Computed values

Measurements on BN (F-43m) find a bulk modulus of 369 GPa (cubic). PET-OMAD-S (machine-learned potential) gives cubic BN in F-43m, cubic an incompressibility of 363 GPa.
Experiment gives BaSe (NaCl type, Fm-3m) at ambient pressure a bulk modulus of 36 GPa (mean cation polyhedral modulus, equals crystal's by symmetry). DFT (PBEsol) predicts that rock-salt BaSe (at 4 GPa) has an incompressibility of 58 GPa.